Calculated properties

| Compound | Symmetry | System | Theory | Result | observed |
|---|---|---|---|---|---|
| Al7CoCu2 | P4/mnc | - | r²SCAN | ρ 4.36 g/cm^3; energy above the convex hull of competing phases 10 meV/atom; E_coh per atom 4.03 eV per atom; DOS(EF) 0.25 per eV per atom | - |
| Br6CsCu2Sc | P-1 | - | r2SCAN+rVV10 | ρ 4.32 g/cm^3; energy above the convex hull of competing phases 34 meV/atom; E_coh per atom 3.55 eV per atom | - |
| CdO4Rh2 | Fd-3m | - | r²SCAN | ρ 7.46 g/cm^3; energy above the convex hull of competing phases -53 meV/atom; E_coh per atom 4.36 eV per atom | - |
| Ba3BiO | Pm-3m | - | r2SCAN+rVV10 | ρ 6.67 g/cm^3; energy above the convex hull of competing phases 25 meV/atom; E_coh per atom 4.17 eV per atom; DOS(EF) 0.53 per eV per atom | - |
| phenacite-type trigermanium tetranitride | - | - | r2SCAN+rVV10 | ρ 5.30 g/cm^3; energy above the convex hull of competing phases -199 meV/atom; E_coh per atom 4.71 eV per atom | Ge3N4 (rhombohedral, R-3): density = 5.25 g/cm³ (pycnometry) |
| S12Sn5Zr | P2/m | - | HSE06+D3 | ρ 4.53 g/cm^3; energy above the convex hull of competing phases 25 meV/atom | - |
| Ir4In3GaB2 | C2 | - | r²SCAN | ρ 12.99 g/cm^3; E_coh per atom 5.37 eV per atom; DOS(EF) 0.306 per eV per atom | - |
| indium oxide hydroxide | Pmn21 | - | r²SCAN | ρ 6.12 g/cm^3; energy above the convex hull of competing phases -3 meV/atom; E_coh per atom 4.18 eV per atom | density = 6.25 g/cm³ (X-ray density) |
| CoCl2 | P-3m1 | - | r2SCAN+rVV10 | ρ 3.52 g/cm^3; energy above the convex hull of competing phases -230 meV/atom; E_coh per atom 3.61 eV per atom | CoCl2 (R-3m): density = 3.37 g/cm³ (298 K), cohesive energy = 3.47 eV per atom |
| Ca2Ir2Si | C2/c | - | r²SCAN | ρ 8.11 g/cm^3; energy above the convex hull of competing phases -87 meV/atom; E_coh per atom 5.42 eV per atom; DOS(EF) 0.23 per eV per atom | - |
| Bi2GaNi2 | P-3m1 | - | r²SCAN | ρ 9.34 g/cm^3; energy above the convex hull of competing phases 28 meV/atom; E_coh per atom 3.51 eV per atom; DOS(EF) 0.37 per eV per atom | - |
| Li2PtSn | F-43m | - | r²SCAN | ρ 8.68 g/cm^3; energy above the convex hull of competing phases -58 meV/atom; E_coh per atom 3.71 eV per atom; DOS(EF) 0.32 per eV per atom | - |
| CdO5Se2 | C2/c | - | r²SCAN | ρ 4.79 g/cm^3; energy above the convex hull of competing phases -11 meV/atom; E_coh per atom 3.52 eV per atom | - |
| ThTeF2 | Pmma | - | r2SCAN+D4 | ρ 7.12 g/cm^3 | - |
| Cs2Pa6As9 | P-31m | - | PBE | ρ 7.14 g/cm^3; energy above the convex hull of competing phases 89 meV/atom; E_coh per atom 4.94 eV per atom; DOS(EF) 1.08 per eV per atom | - |
| yttrium oxide fluoride | P-3m1 | - | r²SCAN | ρ 5.08 g/cm^3; energy above the convex hull of competing phases 25 meV/atom; E_coh per atom 6.80 eV per atom | YOF (rhombohedral, R-3m): density = 5.23 g/cm³ (powder, X-ray density, X-ray diffraction) |
| ErCr4Ga4Al4 | I4/mmm | - | r²SCAN | ρ 6.13 g/cm^3; energy above the convex hull of competing phases 32 meV/atom; DOS(EF) 0.26 per eV per atom | - |
| HfIrPd2 | P4/mmm | - | r²SCAN | ρ 15.52 g/cm^3; energy above the convex hull of competing phases 81 meV/atom; E_coh per atom 6.21 eV per atom; DOS(EF) 0.72 per eV per atom | - |
| palmierite-type Ba3Nb2O8 | - | - | r²SCAN | ρ 5.32 g/cm^3; E_coh per atom 6.37 eV per atom | - |
| C3MgO9Zn2 | C2/c | - | r2SCAN+rVV10 | ρ 4.03 g/cm^3; energy above the convex hull of competing phases 0 meV/atom; E_coh per atom 5.43 eV per atom | - |
| AlCaLi3Se2Te2 | Pnma | - | r2SCAN+rVV10 | ρ 3.58 g/cm^3; energy above the convex hull of competing phases 45 meV/atom; E_coh per atom 3.69 eV per atom | - |
| barium monogermanide | Cmcm | - | PBE | ρ 5.20 g/cm^3; E_coh per atom 3.42 eV per atom; DOS(EF) 0.31 per eV per atom | - |
| Ga5Ge2Rh3 | I-43m | - | r²SCAN | ρ 8.15 g/cm^3; energy above the convex hull of competing phases 48 meV/atom; E_coh per atom 4.29 eV per atom; DOS(EF) 0.39 per eV per atom | - |
| Cu4GaIr | Cmmm | - | PBE | ρ 11.09 g/cm^3; energy above the convex hull of competing phases 44 meV/atom; E_coh per atom 4.09 eV per atom; DOS(EF) 0.36 per eV per atom | - |
| InLa4Te3 | Pm-3m | - | r2SCAN+rVV10 | ρ 6.41 g/cm^3; energy above the convex hull of competing phases -11 meV/atom; E_coh per atom 4.94 eV per atom; DOS(EF) 0.34 per eV per atom | - |
| AsSe4Tl3 | I-43m | - | r²SCAN | ρ 6.73 g/cm^3; energy above the convex hull of competing phases 37 meV/atom; E_coh per atom 2.72 eV per atom | - |
| AuPdSb2 | P-3m1 | - | r²SCAN | ρ 10.19 g/cm^3; energy above the convex hull of competing phases 28 meV/atom; E_coh per atom 3.36 eV per atom; DOS(EF) 0.39 per eV per atom | - |
| Al2As3BO12 | C2 | - | r²SCAN | ρ 3.59 g/cm^3; energy above the convex hull of competing phases 20 meV/atom; E_coh per atom 5.15 eV per atom | - |
| Li2BaSiTe4 | I-42m | - | r²SCAN | ρ 4.49 g/cm^3; energy above the convex hull of competing phases -25 meV/atom; E_coh per atom 3.43 eV per atom | - |
| Bi2MnO6 | P312 | - | r2SCAN+U | ρ 7.90 g/cm^3; energy above the convex hull of competing phases 36 meV/atom | - |
| Al4BaIr2 | I4/mcm | nonmagnetic calculation | r²SCAN | ρ 8.19 g/cm^3; E_coh per atom 5.10 eV per atom; DOS(EF) 0.397 per eV per atom | - |
| InLaS2 | R-3m | - | r2SCAN+rVV10 | ρ 4.62 g/cm^3; energy above the convex hull of competing phases 144 meV/atom; E_coh per atom 4.86 eV per atom | - |